Computed values

We ran r²SCAN + T-matrix and Boltzmann transport on B_i in diamond (carbon) (+1 charge state, 1 × 10²⁰ defects per cm³, excluding phonon scattering by free carriers) (remark: this method missed its lab check on dopants that give free carriers) and found that its lattice thermal conductivity (T = 300 K, boundary mean free path Λb = 20 nm) is 59.7 W/mK, its lattice thermal conductivity (T = 300 K, boundary mean free path Λb = 100 nm) is 149 W/mK and its lattice thermal conductivity (T = 300 K, boundary mean free path Λb = 1000 nm) is 265 W/mK. When Sb_Al in zinc blende aluminum arsenide in #216 (defect conc. 1E20/cm³, charge 0) is calculated with r²SCAN + T-matrix and Boltzmann transport (remark: this method missed its lab check), the lattice thermal conductivity (T = 300 K, boundary mean free path Λb = 20 nm) is 6.33 W/mK, the lattice thermal conductivity (T = 300 K, boundary mean free path Λb = 100 nm) is 11.5 W/mK and the lattice thermal conductivity (T = 300 K, boundary mean free path Λb = 1000 nm) is 16.5 W/mK. When P_i in alpha-aluminum oxide (+3 charge state, 1 × 10²⁰ defects per cm³, excluding phonon scattering by free carriers) is calculated with HSE06 (partly with r²SCAN force constants) + T-matrix and Boltzmann transport (remark: the same calculation in r2SCAN missed its lab check on dopants that give free carriers; the defect's scattering is probably a little low), the lattice thermal conductivity perpendicular to the c axis at 300 K is 25.7 W/mK and the phonon thermal conductivity parallel to the c-axis at T = 300 K is 26.9 W/mK. We ran r²SCAN + T-matrix and Boltzmann transport on N_O in α-beryllium oxide (neutral spin-1/2 defects at 1×10²⁰ cm⁻³, direction-averaged) (remark: this method missed its lab check; leaves out scattering by the defect's spin or reorientation) and found that its lattice thermal conductivity (T = 300 K, boundary mean free path Λb = 20 nm) is 46.7 W/mK, its lattice thermal conductivity (T = 300 K, boundary mean free path Λb = 100 nm) is 106 W/mK and its lattice thermal conductivity (T = 300 K, boundary mean free path Λb = 1000 nm) is 170 W/mK.